{"compound": "lanthanum fluoride", "space_group": "Pnma, orthorhombic", "method": "r2SCAN, Reuss's bound at 300 K", "Reuss bulk modulus KR at 300 K (r2SCAN) [GPa]": 94.4, "expt.": "LaF3 (phase not stated): bulk modulus = 160.5 GPa (high-pressure phase)"}
{"compound": "Li2BeMo2Si3N8", "space_group": "P6_3/mmc, hexagonal", "method": "r2SCAN+rVV10, Reuss's bound at 300 K", "Reuss bulk modulus KR at 300 K (r2SCAN) [GPa]": 185.2}
{"compound": "NiGaSn", "space_group": "R-3m, rhombohedral", "method": "r2SCAN, Reuss's bound at 300 K", "Reuss bulk modulus KR at 300 K (r2SCAN) [GPa]": 97.1}
{"compound": "Ga2SiS2", "space_group": "P-3m1, trigonal", "method": "r2SCAN+D4, Reuss's bound at 300 K", "Reuss bulk modulus KR at 300 K (r2SCAN) [GPa]": 27.1}
{"compound": "Al3TaN4", "space_group": "P6_3/mmc, hexagonal", "method": "r2SCAN, Reuss's bound at 300 K", "Reuss bulk modulus KR at 300 K (r2SCAN) [GPa]": 287.0}
{"compound": "Nb3SeS3", "space_group": "P6_3/m, hexagonal", "method": "r2SCAN+rVV10, Reuss's bound at 300 K", "Reuss bulk modulus KR at 300 K (r2SCAN) [GPa]": 80.9}
{"compound": "Ti3Au2C2", "space_group": "R-3m, rhombohedral", "method": "r2SCAN, Reuss's bound at 300 K", "Reuss bulk modulus KR at 300 K (r2SCAN) [GPa]": 166.4}
{"compound": "Cs3VTe4", "space_group": "Pnma", "method": "r2SCAN+rVV10, Reuss's bound at 300 K", "Reuss bulk modulus KR at 300 K (r2SCAN) [GPa]": 12.1}
{"compound": "Hf8In4N5", "space_group": "R-3m", "method": "r2SCAN, Reuss's bound at 300 K", "Reuss bulk modulus KR at 300 K (r2SCAN) [GPa]": 153.4}